First-principles data

Sn$_3$InLa$_{12}$ (space group P4/mmm) was studied in r2SCAN+D3(BJ), where its DOS within ~0.4 eV of E$_F$ equals 1.165 states/eV per atom. Co$_2$ZrP$_2$ (space group P-3m1) was studied in DFT (LDA) (remark: doubtful: it includes the strain energy of another functional's geometry), where its ΔH$_f$ equals -1.07 eV/atom. PdRh$_5$Y$_6$ (space group Cmmm) was studied in DFT-r2SCAN, where its ΔH$_f$ equals -0.89 eV/atom. Within DFT-HSE06, NiCoLa$_2$O$_6$ (11-20) (space group R-3) (t$_{film}$ = 10.9 Å) is found to have a calculated band gap E$_g$ of 0.91 eV. Within SOGGA, O substituting for F in MgVF6 (space group R-3) (1 in 24) (remark: doubtful: the cells may differ in a second way, such as a distortion that only some of them made, so their differences needn't come from the stated change) is found to have a DOS within ~0.4 eV of E$_F$ of 0.446 states/eV per atom. Within DFT-HSE06, GaCuZr (11-20) (space group P-6m2) (t$_{film}$ = 6.2 Å) is found to have a DOS within ~0.2 eV of E$_F$ of 0.506 states/eV per atom. Within DFT-r2SCAN, a neutral Cl monovacancy in FeNaFr$_2$Cl$_6$ (space group Fm-3m) (30-atom host supercell) is found to have a net μ$_{spin}$ per cell of 14 Bohr magnetons and a max. atomic spin moment m$_s$ of 4.003 Bohr magnetons. TaYGe (100) (space group P4/nmm) (t$_{film}$ = 6.0 Å) was studied in HSEsol+SOC, where its DOS within ~0.2 eV of E$_F$ equals 0.893 states/eV per atom.